Compound & Theory & Remark & Log10 of the desorption rate constant in s⁻¹ (200 °C) & Log10 of the desorption rate constant in s⁻¹ (300 °C) & Log10 of the desorption rate constant in s⁻¹ (400 °C) \\
\hline
SiH$_2$F$_2$ adsorbed on the Mo(110) surface & detailed balance with unit sticking on rev-vdW-DF2 & this method missed its lab check on binding energies; some starts fell apart, so it may be short-lived & -5.4 & -1.6 & 1.1 \\